Simulation summary

[MACE-MPA-0 (machine-learned potential)] Sr₂In₂O₅ (space group No. 121): formation energy = -2.19 eV/atom
[DFT-r2SCAN] SnGe₅ (space group No. 44): formation energy = 0.03 eV/atom
[WC] ordered Cd₀.₇₅Hg₀.₂₅S₀.₂₅Se₀.₇₅ (space group No. 6) (remark: doubtful: it includes the strain energy of another functional's geometry): formation energy = -0.48 eV/atom
[DFT (LDA)] TiAu₃ (space group No. 221): formation energy = -0.12 eV/atom